Calculated properties

[DFT (PBEsol)] MnY6As2 in P31m, point defect Ga_{As}, 1-in-6 replacement: unit-cell parameter a = 7.760 Å, unit cell dimension c = 4.174 Å, mean dopant-site bond length (CN = 9) = 3.087 Å, volumetric strain based on volume per atom = 0.810 %
[DFT (PBEsol)] ordered ZnSe0.125Te0.875 in Cm, neutral point defect V_{Zn} (site 2 of 6), relative to the pure elements, supercell of 32 atoms (remark: doubtful): formation energy E_f = 2.09 eV
[HISS] MnScLi2Se4 in P2/m, point defect S_{Se} (next to 3 Li, 2 Mn and 1 Sc), 1-in-16 replacement: total spin moment per cell = 16 μB, maximum spin magnetic moment on a single atom = 4.298 μB
[HSE06+D3(BJ)] BSF in Amm2, neutral point defect V_{S}, relative to the pure elements, supercell of 24 atoms (remark: doubtful: it includes the strain energy of another functional's geometry): formation energy E_f = 4.36 eV
[MS2] AlMg3B8 in P6/mmm: DOS near E_F (about ±0.4 eV) = 0.168 states/eV per atom
[DFT (PBEsol)] (010)-oriented ordered Ga0.6Al0.4P0.8Sb0.2 surface in Cm, 7.9 Å thick film (remark: doubtful: the cell isn't fully relaxed): IP = 5.30 eV
[DFT (PBEsol)] (11-20)-oriented AlAg6 surface in R-3, 3.8 Å thick film (remark: doubtful): DOS near E_F (about ±0.2 eV) = 0.312 states/eV per atom
[HSE06 hybrid DFT] (100)-oriented GaPd2Sc2 surface in Immm, 8.5 Å thick film: DOS near E_F (about ±0.2 eV) = 0.529 states/eV per atom
[PET-OMat-S (machine-learned potential)] Ti3MnO8 in Cm: modulus of rigidity (Hill average) = 63.59 GPa, Young's modulus E in the Hill approximation = 169.5 GPa, maximum zone-centre vibrational frequency of the computational cell = 833.2 1/cm, ν_H = 0.333, polycrystalline longitudinal sound velocity = 8.209 km/s, aggregate shear-wave velocity V_S = 4.109 km/s
[r2SCAN meta-GGA] NiTi2O5 in Cmcm, (001) surface, 4.9 Å film: E_vac − E_CBM = 3.01 eV
[DFT (PBEsol)] Bi3Se3O in P6_3/m, neutral point defect V_{Se}, 28-atom supercell: DOS near E_F (about ±0.4 eV) = 0.286 states/eV per atom
[r2SCAN+D3(BJ)] Ga5In2Sb7 in I-4m2, point defect B_{Ga} (site 2 of 3), 1-in-10 replacement (remark: doubtful: it includes the strain energy of another functional's geometry): substitution energy = 1.93 eV